Compound	Space group	Functional	Remark	ΔH_mix relative to SrCa2NSb (P4/mmm) and SrBa2NSb (P4/mmm) [meV per atom]
SrBaCaNSb	Pmmm	CAM-B3LYP	doubtful: it includes the strain energy of another functional's geometry	42.19
Sr2BaCa3N2Sb2	Fmmm	DFT-HSE06	doubtful: it includes the strain energy of another functional's geometry	23.41